Calculated properties

- MgAg9Ga2 [P4/mmm]: r2SCAN N_4d(EF) of Ag in states/(eV·Ag atom) 0.045, N_4s(EF) of Ga in states/(eV·Ga atom) 0.096, N_4p(EF) of Ga in states/(eV·Ga atom) 0.62